{"compound": "ScZr2Al", "space_group": "#119", "method": "optPBE-vdW", "E_f [eV atom⁻¹]": -0.27}
{"compound": "MoGa", "space_group": "Cmcm", "method": "LDA", "remark": "doubtful: it includes the strain energy of another functional's geometry", "E_f [eV atom⁻¹]": 0.02}
{"compound": "BaSrTiTe4", "space_group": "P21/m", "method": "r2SCAN", "E_f [eV atom⁻¹]": -1.49}
{"compound": "Sc4MgAg", "space_group": "#123", "method": "MACE-MPA-0 (machine-learned potential)", "E_f [eV atom⁻¹]": -0.09}
{"compound": "Ag4Pd2GaAl", "space_group": "#187", "method": "SevenNet-l3i5 (machine-learned potential)", "E_f [eV atom⁻¹]": -0.26}
{"compound": "CsRbNa2BrCl3", "space_group": "Cm", "method": "PBEsol+D3(BJ)", "E_f [eV atom⁻¹]": -2.24}
{"compound": "AcZn2PAs4", "space_group": "#121", "method": "PET-OMat-S (machine-learned potential)", "E_f [eV atom⁻¹]": -0.39}
{"compound": "Au2AsPSe8", "space_group": "#1", "method": "rVV10", "E_f [eV atom⁻¹]": 0.05}
{"compound": "ZnIn3AsS4", "space_group": "#1", "method": "r²SCAN+D4", "E_f [eV atom⁻¹]": -0.75}
{"compound": "ZrTaGa4Al6", "space_group": "#121", "method": "optB88-vdW", "E_f [eV atom⁻¹]": -0.18}
{"compound": "PbSi5C4Ge2", "space_group": "#156", "method": "SCAN", "remark": "doubtful: it includes the strain energy of another functional's geometry", "E_f [eV atom⁻¹]": 0.43}
{"compound": "MgInNO", "space_group": "#26", "method": "r²SCAN+rVV10", "remark": "doubtful: it includes the strain energy of another functional's geometry", "E_f [eV atom⁻¹]": -1.34}
{"compound": "NaBrF2", "space_group": "#194", "method": "TM", "E_f [eV atom⁻¹]": -1.78}
{"compound": "InGaAlSb3", "space_group": "#8", "method": "MACE-MPA-0 (machine-learned potential)", "E_f [eV atom⁻¹]": -0.14}
{"compound": "A15 V3Pd", "method": "optPBE-vdW", "E_f [eV atom⁻¹]": -0.12}
{"compound": "NaMgCuSe2", "space_group": "P2/c", "method": "HSE06", "remark": "doubtful: it includes the strain energy of another functional's geometry", "E_f [eV atom⁻¹]": -0.99}
{"compound": "AlBP2", "space_group": "#31", "method": "PBEsol", "E_f [eV atom⁻¹]": -0.28}
{"compound": "La5ScIn2N2", "space_group": "#139", "method": "PBEsol", "E_f [eV atom⁻¹]": -0.94}
{"compound": "ScRhH6", "space_group": "#166", "method": "PET-OMAD-S (machine-learned potential)", "E_f [eV atom⁻¹]": -0.32}
{"compound": "BaSrZn4O6", "space_group": "#12", "method": "PBEsol", "E_f [eV atom⁻¹]": -1.87}
{"compound": "TaW2MoSi8", "space_group": "#65", "method": "r²SCAN+SOC", "E_f [eV atom⁻¹]": -0.35}
{"compound": "Ga3AlBP5", "space_group": "#160", "method": "r²SCAN+SOC", "remark": "doubtful: it includes the strain energy of another functional's geometry", "E_f [eV atom⁻¹]": -0.39}
{"compound": "HfTaN2", "space_group": "#141", "method": "SOGGA", "E_f [eV atom⁻¹]": -1.54}
{"compound": "Cu2AuSn2", "space_group": "#156", "method": "WC", "remark": "doubtful: it includes the strain energy of another functional's geometry", "E_f [eV atom⁻¹]": -0.02}